| formula | symmetry | theory | bulk modulus [GPa] |
|---|---|---|---|
| orthorhombic SrHf2O5 | Amm2 | DFT (r2SCAN) | 174 |
| tetragonal Pt3Hg2Se | I4/mmm | DFT (r2SCAN) | 61 |
| Ba3PtZrSe2S4 | Cc | DFT (r2SCAN) | 47 |
| W2Si3 | I4/mmm | DFT (r2SCAN) | 236 |
| monoclinic VAl4 | C2/m | DFT (r2SCAN) | 120 |
| rhombohedral YHfN2 | R-3m | DFT (r2SCAN) | 223 |
| Cr9Si2O15(CH3)2(BO3) | P3 | r²SCAN+U+rVV10 | 33 |
| trigonal TmPt9Bi2 | P-3m1 | DFT (r2SCAN) | 183 |